DFT results

Task: estimate the DFT-PBEsol result for perovskite SrZrO3 with 1 Bi for Sr and 1 Li for Sr in 8 formula units (lowest arrangement found, stress-free, space group Pm) (remark: not checked against measurements).
Answer: lowest zone-center optical phonon (40-atom cell, no LO-TO splitting) 57 cm-1 and highest zone-center optical phonon (40-atom cell, no LO-TO splitting) 771 cm-1

Task: estimate the DFT-PBEsol result for perovskite-phase CaTiO3 with Sr occupying 6 of the Ca sites and Zr occupying 6 of the Ti sites in 8 formula units (one quasi-random cell, stress-free, space group P1) (remark: not checked against measurements).
Answer: lowest zone-center optical phonon (40-atom cell, no LO-TO splitting) 52 cm-1 and highest zone-center optical phonon (40-atom cell, no LO-TO splitting) 788 cm-1

Q: What does DFT-PBEsol give for perovskite-type BaZrO3 incorporating 1 Ga on the Zr sublattice and 1 H in the interstices per 8 formula units (lowest arrangement found, stress-free, space group P1) (remark: not checked against measurements; its symmetry isn't settled)?
A: The lowest zone-center optical phonon (41-atom cell, no LO-TO splitting) is 21 cm-1 and the highest zone-center optical phonon (41-atom cell, no LO-TO splitting) is 2952 cm-1.

Task: estimate the DFT-PBEsol result for the anatase polymorph of TiO2 with 1 Sc and 1 Sb incorporated substitutionally at Ti sites for every 16 formula units (lowest arrangement found, stress-free, space group Pm) (remark: not checked against measurements).
Answer: lowest zone-center optical phonon (48-atom cell, no LO-TO splitting) 53 cm-1 and highest zone-center optical phonon (48-atom cell, no LO-TO splitting) 825 cm-1